Simulation summary

In2Sb2Te3 (R-3m); rev-vdW-DF2; ρ: 6.55 g cm⁻³; energy relative to competing phases: 1 meV/atom; density of states at the Fermi level: 0.26 per eV per atom
Bi4CuSnIr7Se11 (R3); r2SCAN+rVV10; volume: 20.0 Å^3/atom